Calculated properties

Nb4W2C5 (C2), P substituting for C (site 4 of 5), 1 in 15 by hybrid DFT (HSE06) (remark: doubtful: it includes the strain energy of another functional's geometry) => energy of substitution 1.8 eV
Th3P4-type La<sub>3</sub>Te<sub>4</sub>, Cl dopant on a Te site (Cl<sub>Te</sub>), substituted fraction x = 1/16 by DFT (r2SCAN) => energy of substitution -0.5 eV
MnAl12 (Im-3), Sb substituting for Mn, 1 in 4 by SevenNet-l3i5 (machine-learned potential) => energy of substitution 3.6 eV
orthorhombic Cu<sub>2</sub>GeSe<sub>3</sub>, N dopant on a Se site (N<sub>Se</sub>) (next to 2 Cu and 2 Ge), substituted fraction x = 1/15 by hybrid DFT (HSE06) => energy of substitution 2.1 eV
CdAlAsSe (R3m, rhombohedral), Hg dopant on an Al site (Hg<sub>Al</sub>), substituted fraction x = 1/7 by PET-OMat-S+D3(BJ) (machine-learned potential) => energy of substitution 1.6 eV
Ba<sub>3</sub>Zn<sub>2</sub>P<sub>4</sub> (C2/m, monoclinic), In dopant on a Zn site (In<sub>Zn</sub>), substituted fraction x = 1/8 by r2SCAN+D3(BJ) (remark: doubtful: it includes the strain energy of another functional's geometry) => energy of substitution 0.4 eV
W<sub>2</sub>AgCuAl<sub>8</sub> (P312, trigonal), Nb dopant on a W site (Nb<sub>W</sub>) (next to 9 Al and 3 Cu), substituted fraction x = 1/6 by DFT (PBEsol) => energy of substitution -0.5 eV
Sn2GeTe4 (P-1), Al substituting for Sn, 1 in 10 by DFT-LDA (remark: doubtful: it includes the strain energy of another functional's geometry) => energy of substitution -0.4 eV
In7AlP2Sb6 (Pm), Se substituting for P (next to 4 In), 1 in 4 by r2SCAN+rVV10 => energy of substitution -0.2 eV
β-Li3TaO4 (C2/c), Nb substituting for Ta, 1 in 4 by vdW-DF (remark: doubtful: it includes the strain energy of another functional's geometry) => energy of substitution 0.7 eV
Ta<sub>4</sub>WTe<sub>10</sub> (Cm, monoclinic), Br dopant on a Te site (Br<sub>Te</sub>) (site 5 of 10), substituted fraction x = 1/30 by r2SCAN+rVV10 => energy of substitution -0.9 eV
LaThPt<sub>4</sub>Si<sub>4</sub> (C2/m, monoclinic), Al dopant on a Si site (Al<sub>Si</sub>) (site 2 of 2), substituted fraction x = 1/12 by DFT (r2SCAN) (remark: doubtful: the cells may differ in a second way, such as a distortion that only some of them made, so their differences needn't come from the stated change) => energy of substitution -0.2 eV